DFT results

Calculations on Nb_Zr-Sr_Zr in m-zirconium(IV) oxide (charge -2, spin 1/2, about C1 symmetry, nucleus: Zr with 7 O at 1.99 to 2.31 Å, 3.92 Å from the atom with the most spin) with PBEsol on HSE06 geometries (remark: hardly checked against measurements for such a metal; the isotropic part is numerically unsure by about 3 MHz; the isotropic part lacks core polarization) yield an isotropic ⁹¹Zr hyperfine coupling a of 6.56 MHz.